First-principles data

With HSE06, we obtain for Tl₂TiBr₆ (thallium titanium bromide) in Fm-3m, cubic a calculated least direct gap of 2.47 eV, a calculated band gap with spin-orbit coupling of 2.34 eV and a calculated least direct gap with spin-orbit coupling of 2.34 eV.
Calculations on Ca2BeP2 in Cmc21 with HSE06 yield a calculated least direct gap of 1.60 eV and a calculated band gap with spin-orbit coupling of 0.44 eV.
Calculations on FeNi₂ intermetallic in Cmcm, orthorhombic with r2SCAN yield a states at the Fermi level of 0.99 per eV per atom.
Calculations on Ti₃SnO₈ (titanium tin oxide) in P2, monoclinic with r2SCAN yield a gap slope with pressure of 16.8 meV/GPa, a calculated gap slope with log volume of -3.63 eV, a calculated least direct gap slope with log volume of -3.14 eV and a hydrostatic bulk modulus of 217 GPa.
Calculations on K₂CdPdO₄ (potassium cadmium palladium oxide) in P2/m, monoclinic with r2SCAN yield a nearest neighbours (Pd–O) of 2.06 Å, a nearest neighbours (Cd–O) of 2.27 Å and a nearest neighbours (K–O) of 2.59 Å.
Calculations on LiRbSi₂O₅ in P2₁, monoclinic with r2SCAN yield a volume of 13.5 Å³/atom.
Calculations on Mo₃PdN (molybdenum palladium nitride) in Pm-3m, cubic with r2SCAN yield an interband ε2 (3 eV) of 15 and an interband ε2 (5 eV) of 9.5.
Calculations on FrCm(SO₄)₂ in P-3, trigonal with r2SCAN yield a distance to the next valence band of its spin of 0.06 eV.